With r2SCAN+D3(BJ), we obtain for AgGaP2Se6 (P-31c) (+1% biaxial strain in the (0001) plane) (remark: doubtful) a m_h* (harmonic average over directions) of 0.956 m0.